Calculations on Ni$_{16}$AlSi$_7$O$_{32}$ [Cm] with r2SCAN+U yield a formation energy of -2.02 eV per atom.
With r2SCAN meta-GGA, we obtain for Pd2PtB [Pnma] a formation energy of -0.27 eV per atom.
Calculations on GaSiAsO$_6$ [P312] with r2SCAN meta-GGA yield a formation energy of -2.03 eV per atom.
Calculations on CsHf3Te3 [P63/m] with r2SCAN+rVV10 yield a formation energy of -0.74 eV per atom.
With r2SCAN meta-GGA, we obtain for GaTiTe2 [P63/mmc] a formation energy of -0.49 eV per atom.
With HSE06 hybrid DFT, we obtain for AcCu$_8$In$_7$O$_{16}$ [P2/m] a formation energy of -1.33 eV per atom.
With r2SCAN meta-GGA, we obtain for L12 NiPt$_3$ a formation energy of -0.09 eV per atom.
With r2SCAN meta-GGA, we obtain for CaW6O12 [R-3] a formation energy of -2.16 eV per atom.
Calculations on Li$_{12}$CuZn$_{16}$Sb$_4$S$_{32}$ [P2] (nonmagnetic calculation) with r2SCAN meta-GGA yield a formation energy of -0.91 eV per atom.
With r2SCAN meta-GGA, we obtain for V$_2$FePd$_3$ [P4/mmm] a formation energy of -0.12 eV per atom.
With r2SCAN meta-GGA, we obtain for MnNi$_2$CdSb$_2$ [I$\bar{4}$2d] a formation energy of -0.23 eV per atom.
Calculations on NiTiF$_8$ [P2$_1$2$_1$2] (nonmagnetic calculation) with r2SCAN+rVV10 yield a formation energy of -2.61 eV per atom.
With HSE06 hybrid DFT, we obtain for TiVO4 [Pma2] a formation energy of -2.88 eV per atom.
With r2SCAN+rVV10, we obtain for NaRaBiTe$_3$ [Cmcm] a formation energy of -1.03 eV per atom.
With r2SCANh, we obtain for MgGa2O4 [P4122] a formation energy of -2.42 eV per atom.
Calculations on BaLuHO$_2$ [Imma] with HSEsol yield a formation energy of -2.57 eV per atom.
With r2SCAN meta-GGA, we obtain for Gd$_8$AgGa$_7$O$_{24}$ [P2$_1$/c] a formation energy of -2.78 eV per atom.
Calculations on KBaScWO$_6$ [P4$_2$/mmc] with r2SCAN meta-GGA yield a formation energy of -3.00 eV per atom.
Calculations on GdSiSe$_3$ [P2$_1$/c] with r2SCAN meta-GGA yield a formation energy of -1.31 eV per atom.
Calculations on scheelite-type lanthanum arsenate with r2SCAN meta-GGA yield a formation energy of -2.60 eV per atom. As measured, LaAsO4 (P21/c) has a formation enthalpy of -1556.9 kJ/mol (298 K).
Calculations on La$_3$CrRu$_9$Rh$_2$As$_{36}$ [P$\bar{3}$] with r2SCAN meta-GGA yield a formation energy of -0.58 eV per atom.
Calculations on Na$_2$Li$_7$As$_3$ [P$\bar{3}$m1] with optB86b-vdW yield a formation energy of -0.66 eV per atom.
With r2SCAN meta-GGA, we obtain for Mg$_{11}$V$_{10}$O$_{21}$ [C2/m] a formation energy of -2.60 eV per atom.
With r2SCAN meta-GGA, we obtain for MoPt3 [C2/m] a formation energy of -0.31 eV per atom.